At the r2SCAN level, Co7Mg4As6 [Im-3m] (remark: metallic, and in good metals electrons carry most of the heat) shows a bulk over shear modulus of 1.49, a longitudinal sound speed of 5.88 km/s, a transverse sound speed of 3.50 km/s, a mean sound speed of 3.88 km/s, a Debye temperature of 484 K and a minimum lattice thermal conductivity of 1.3 W/(m K).

At the r2SCAN level, ZrHfO4 [P21] shows a bulk over shear modulus of 1.90, a longitudinal sound speed of 6.66 km/s, a transverse sound speed of 3.70 km/s, a mean sound speed of 4.12 km/s, a Debye temperature of 548 K and a minimum lattice thermal conductivity of 1.6 W/(m K).

At the r2SCAN level, Cr2BaAsO10 [P-1] shows a shear modulus of 18.0 GPa, a Young's modulus of 46.2 GPa, a Poisson ratio of 0.29, a density of 3.82 g/cm³, a hydrostatic bulk modulus of 34.1 GPa and a universal anisotropy index of 0.67.

According to r2SCAN+rVV10 shifted to the HSE06 gap, C4H8N3O3P [P21] has a refractive index at long wavelengths of 1.70, an electronic permittivity of 2.91, a refractive index at 589 nm of 1.74, a birefringence at long wavelengths of 0.204, a birefringence at 589 nm of 0.238 and a Abbe number of 22.